Simulation summary

Calculations on K2NbO6Ta in #8 (uniaxial strain ∥ [001]: -1%) with TASK yield a conduction-band effective mass of 0.51 m0.

With WC, we obtain for Ag2HgSe4Si in #31 (remark: doubtful: it includes the strain energy of another functional's geometry) a heat of formation of -0.22 eV per atom.